Calculated properties

Ti3NiN (titanium nickel nitride) (#63), (1 3 0)-oriented surface by the study of a molecule's splitting in DFT (r²SCAN, on a path from the gas that only a learned potential relaxed) (remark: on (130)) => dissociative adsorption barrier of gas-phase H2O (r2SCAN) 0.00 eV
Ta5VC6 (C2/m) by PBEsol => magnetization M 0.0 μ_B/atom
HfRu3B (Pm-3m), (310) surface by r2SCAN => surface energy 2.9 J/m2
Al4 Ca12 Fe4 O48 Si4 Ti1 Zr7 (#1) by r²SCAN+U => shear modulus G 71 GPa, Young's modulus E 182 GPa
Ba2AgScO4 (P4/mmm) by DD-r²SCANH with spin-orbit coupling => calculated bandgap 3.8 eV
monoclinic ZrO2 (P21/c), Y on Zr's site by r²SCAN, against HSE06's band edges => donor level below the CBM 4.43 eV, acceptor ionisation energy (EA − EV) 0.77 eV, deepest defect energy level (above the VBM or below the CBM, whichever is closer) 0.77 eV
NaSCN (Pnma) by r2SCAN => hole self-trapping energy 0.50 eV, self-trapped hole (STH) level above Ev 1.68 eV
C16 Zr2Ni, (1 0 0)-oriented surface, NSP calculation by r²SCAN+rVV10 => surface energy 2.2 J/m2
Li4CuAgGe2 (R-3m), (0001) surface by r²SCAN+rVV10 => surface energy 0.6 J/m2
TlHo3Te2 (thallium holmium telluride) (#71), (1 0 3)-oriented surface by RPBE (remark: on (103), next to Ho and Tl) => Ea(H2(g) dissociative adsorption, RPBE) 0.60 eV, activation barrier Ea for H2(ads) dissociation calculated with the RPBE functional 0.71 eV, ETS for H2 dissociation in RPBE 0.60 eV, RPBE dissociative adsorption energy of H2 (adjacent fragments) 0.25 eV
AgPS (I-4), (110) surface by r²SCAN+rVV10 => surface energy 0.2 J/m2
Cs2KAuGe4 (cesium potassium gold germanide) (#59), (1 0 0)-oriented surface by r2SCAN => surface energy 0.3 J/m2